{"formula": "ferroelectric orthorhombic HfO2", "case": "N-Sc pair (N_O–Sc_Hf), charge +2, at a 3-fold site of O, C1 symmetry", "xc": "PBEsol at r2SCAN's lattice", "mean distance from N to 2 O neighbours (for the defect's N) [Å]": 1.456}